Simulation summary

orthorhombic Ti3CSe (Cmcm)
functional: DFT (PBEsol)
magnetization M: 0.00 μB/atom

Ag40Au15Al (P1)
functional: r2SCAN meta-GGA
magnetization M: 0.00 μB/atom

tetragonal BaSnSb2 (I4/mcm)
functional: r2SCAN meta-GGA
magnetization M: 0.00 μB/atom

Ho2CdSb4 (P-4m2)
functional: r²SCAN+rVV10
remark: 4f moments left out
magnetization M: 0.00 μB/atom

MgO
functional: r²SCANh
magnetization M: 0.00 μB/atom

rhombohedral SnTe (R3m)
functional: r2SCAN meta-GGA
magnetization M: 0.00 μB/atom

trigonal Cs24Pr7LuSb16O48 (P-3m1)
functional: r2SCAN meta-GGA
remark: 4f moments left out
magnetization M: 0.00 μB/atom

Cs4Sc4SbP7S28 (P1)
functional: HSEsol
magnetization M: 0.00 μB/atom